Calculated properties

With DFT-r2SCAN, we obtain for GaRhZr₄ (I422) an electrical resistivity of a square nanowire 8 nm wide at 300 K (r2SCAN, with any SOC correction) of 47.0 micro-ohm cm, an electron Drude lifetime τ_D at T = 300 K from r2SCAN, with spin–orbit correction if any of 6.3 fs, a phonon-limited resistivity at 77 K from the Ziman formula (r2SCAN, including any spin-orbit correction) of 15.33 micro-ohm cm, an unscreened free-carrier plasma energy (r2SCAN meta-GGA, any SOC correction included) of 3.13 eV, a temperature coefficient of the phonon-limited resistivity at 300 K (r2SCAN, with any spin-orbit correction) of 0.348 % per K and a ρ_max/ρ_min over crystal directions of 3.54.

With DFT-r2SCAN, we obtain for HgAu₃Cs₆ (P2₁/m) a crystallographic density D_x of 4.77 g/cc, an energy relative to the most stable decomposition products of 23 meV/atom, an atomisation energy per atom of 1.74 eV atom⁻¹ and a DOS at the Fermi level of 0.42 per eV per atom.